When Sc2PdCuAl4 (Amm2) is calculated with r2SCAN+rVV10, the volume is 16.6 Å³/atom.